DFT results

Formula & Functional & Adsorption zero-point energy difference, adsorbed minus free state [eV] & Bader net charge Q_ads [e] & ΔΦ (after minus before adsorption) at one adsorbate per 0.93 nm² [eV] & Highest adsorbate normal-mode frequency (harmonic approximation) [cm^-1] \\
\hline
CH2NCCH adsorbed on Ru(10-11) & rev-vdW-DF2 & 0.05 & -0.85 & -0.56 & 3116 \\